{"compound": "monoclinic PtNiGeSi", "space_group": "Pm", "system": "+0.75% uniaxial strain along [010]", "method": "PBE", "N(E) within ~0.2 eV of E_F [states/eV per atom]": 0.325, "strain energy [meV/atom]": 0.170, "uniaxial stress (+ tensile, − compressive) [GPa]": 0.670}